rhombohedral manganese dibromide [R$\bar{3}$m] was studied in rev-vdW-DF2 (remark: not the ground state), where its arithmetic mean of the Voigt and Reuss shear moduli equals 11.19 GPa, its aggregate Young's modulus Y (VRH) equals 28.67 GPa, its elastic stiffness constant C$_{11}$ equals 57.09 GPa, its elastic stiffness constant C$_{12}$ equals 18.64 GPa, its elastic stiffness constant C$_{13}$ equals 9.27 GPa and its elastic stiffness constant C$_{33}$ equals 26.03 GPa.
Within HSE06@PBE, GaAlN2 [P3m1] (-3% biaxial strain in the (0001) plane) is found to have a computed lowest direct band-gap energy E$_{dir}$ of 3.958 eV.
orthorhombic ordered Ta$_{0.75}$Nb$_{0.25}$C [Cmmm] was studied in SCAN, where its density of states within about 0.2 eV of the Fermi energy equals 0.310 states/eV per atom.
Within DFT-LDA, hexagonal CaCdPb [P$\bar{6}$2m] is found to have a ΔH$_{f}$ of -0.48 eV atom⁻¹.
tetragonal BeZn$_{4}$Se$_{5}$ [I$\bar{4}$m2] was studied in LAK, where its computed lowest direct band-gap energy E$_{dir}$ equals 2.572 eV.
Within SevenNet-l3i5 (machine-learned potential), cubic SrHg [Pm$\bar{3}$m] is found to have a bulk modulus of 29 GPa.
Within GGA-PBEsol, rhombohedral HfWVC$_{2}$ [R3m] is found to have an average volume per atom of 11.8 Å³/atom.
S3 Te1 V1 W1 [Pmn21] was studied in r2SCAN+rVV10 (remark: doubtful), where its density of states within about 0.4 eV of the Fermi energy equals 0.441 states/eV per atom.
La1 O6 Ru1 Sr2 [R-3] was studied in GGA-PBE, where its maximum atom-resolved spin moment equals 1.563 Bohr magnetons.
ZrHf2Nb [Pmm2] was studied in r2SCAN meta-GGA, where its average volume per atom equals 21.5 Å³/atom.
Within DFT-LDA, 2H-stannic sulfide is found to have a computed lowest direct band-gap energy E$_{dir}$ of 1.598 eV. As measured, it has a smallest direct gap of 2.88 eV (CdI2 type (C6), direct transition, optical absorption).
cubic titanium(III) nitride [Fm$\bar{3}$m] (on the lattice of ZrN) was studied in DFT-LDA, where its computed electronic band gap equals 0.00 eV. Experimentally, unstrained TiN (rock-salt (B1), Fm-3m) has a band gap of 0 eV (a metal, no gap).
monoclinic ordered Sc$_{0.25}$Ga$_{0.5}$Al$_{0.25}$N [Pm] (+2% uniaxial strain along [010], other dimensions held) was studied in revPBE (remark: doubtful), where its hole effective mass (harmonic mean over directions) equals 4.828 m_0.
Within HSE06@PBE, rhombohedral ordered In$_{0.5}$Ga$_{0.5}$S [R3m] (+2% biaxial strain in the (0001) plane, other dimensions held) is found to have a computed electronic band gap of 1.25 eV.
trigonal W$_{2}$Mo [P$\bar{3}$m1] (-1.5% biaxial strain in the (0001) plane) was studied in GGA-PBEsol (remark: without LO-TO splitting), where its ω$_{max}$(Γ) equals 243 cm⁻¹.
VMnFe4 [P-6m2] (+1.5% biaxial strain in the (0001) plane) was studied in GGA-PBEsol (remark: doubtful), where its net magnetization equals 1.14 μB/atom.
monoclinic In$_{2}$GeSiO$_{7}$ [Cm] was studied in DFT-LDA, where its computed lowest direct band-gap energy E$_{dir}$ equals 2.363 eV.
rhombohedral ordered Sr$_{0.5}$Ca$_{0.5}$O [R$\bar{3}$m] was studied in DFT-LDA, where its Debye characteristic temperature from elastic data equals 539.7 K.
rhombohedral Al$_{4}$C$_{2}$Sn [R3m] was studied in vdW-DF-cx, where its average volume per atom equals 15.7 Å³/atom.
rhombohedral lead metagermanate [R32] was studied in PBE+D3 (remark: doubtful: it includes the strain energy of another functional's geometry), where its ΔH$_{f}$ equals -1.27 eV atom⁻¹.
rhombohedral ordered Sc$_{0.5}$In$_{0.5}$N [R$\bar{3}$m] was studied in GGA-PBE, where its electron effective mass m* equals 0.71 m_0.
trigonal NbMo$_{2}$ [P$\bar{3}$m1] was studied in rSCAN, where its density of states within about 0.2 eV of the Fermi energy equals 0.504 states/eV per atom.
trigonal Ge$_{2}$V$_{2}$Te$_{5}$ [P$\bar{3}$m1] was studied in rev-vdW-DF2, where its average volume per atom equals 25.7 Å³/atom.
trigonal Hf$_{3}$Nb$_{3}$C$_{4}$ [P3m1] was studied in r2SCAN meta-GGA, where its average volume per atom equals 14.1 Å³/atom.